Simulation summary

r2SCAN+rVV10 predicts that Ba2 Be1 O4 Sr1 (P-3c1) has a bulk elastic modulus of 83 GPa.